DFT results

According to r²SCAN+rVV10, the (110) surface of AuPS4 in P-1 has a γ_surf of 0.1 J m-2.

According to r²SCAN+rVV10, the wurtz-kesterite Li2ZnSnS4 (010) surface has a γ_surf of 0.5 J m-2.

According to r2SCAN meta-GGA, a (010)-oriented surface of Au8SnS6 (gold tin sulfide) in Pna21, #33 (remark: perhaps lowered by a distortion) has a γ_surf of 0.3 J m-2.

At the r2SCAN meta-GGA level, the C4N6 (101) surface in Cmce, #64 shows a γ_surf of 0.1 J m-2.